{"compound": "HgTl₂PbBr₄", "space_group": "C2/m", "system": "-0.5% biaxial strain in the (100) plane", "method": "r²SCAN", "volume [Å³/atom]": 34.5}
{"compound": "Ti₈CoPd₃", "space_group": "P4/mmm", "system": "+2% biaxial strain in the (110) plane", "method": "r²SCAN", "calculated band gap [eV]": 0.00}
{"compound": "PtCo₃Ga₄", "space_group": "R3", "system": "spins ferromagnetic", "method": "PBEsol", "calculated band gap [eV]": 0.00}
{"compound": "CdBi₂S₄", "space_group": "R3̄m", "method": "SCAN0", "calculated band gap [eV]": 2.47}
{"compound": "Sr₂Pt₄Ga₃Al", "space_group": "P4̄m2", "system": "+2% uniaxial strain along [001], other dimensions held", "method": "MGGAC", "density of states within about 0.2 eV of the Fermi level [states/eV per atom]": 0.467}
{"compound": "Pt₃SeS₃Te₂", "space_group": "P3m1", "system": "P3m1 order with 17% unlike pairs", "method": "vdW-DF-C09", "density of states within about 0.4 eV of the Fermi level [states/eV per atom]": 0.293}
{"compound": "NiAu₂", "space_group": "Cmcm", "method": "RPA@r²SCAN", "energy of formation [eV/atom]": 0.10}
{"compound": "Pd4PtNi5", "space_group": "C2/m", "system": "on the lattice of Fe4PtNi5", "method": "PBEsol", "mean distance to the nearest neighbour [Å]": 2.444, "mean distance from the Pd site to its 12 nearest neighbours [Å]": 2.524}